First-principles data

| formula | space group | method | remark | enthalpy of mixing ΔH_mix from the C2/m end members BaSr2Ag3O6 and BaCa2Ag3O6 [meV per atom] |
|---|---|---|---|---|
| BaSrCaAg3O6 | Cm | DFT-HSE06 | doubtful: the cell and its end members may not have kept one structure | 0.820 |